Formula & Symmetry & Case & Theory & Remark & Result \\
\hline
HfTaC2 & P4/mmm & neutral Hf vacancy, 32-atom cell & DFT-LDA & - & DOS near EF (about ±0.4 eV) 0.254 states/eV per atom \\
delta-AuSn & P63/mmc & (10-10) surface, 11.3 Å film & DFT-LDA & doubtful: it includes the strain energy of another functional's geometry & surface formation energy 0.93 J/m^2 \\